Calculated properties

Q: What does r²SCAN+rVV10 give for Hf(NMe2)4 adsorbed on AlN(0001), with OH on three in four of the top Al atoms and H2O on the rest (undissociated, 1.00 molecules/nm²) (remark: the slab has an unscreened polarization field; the surface is metastable, as it has a lower form; at best metastable, as a reacted form is lower in r2SCAN+rVV10)?
A: The shortest adsorbate–surface Hf–O distance is 2.41 angstrom, the shortest O-H···N hydrogen bond length, from surface H to acceptor N is 1.78 angstrom, the largest Δd(Hf-N) on adsorption is 0.079 angstrom and the largest Δd(C-N) on adsorption is 0.016 angstrom.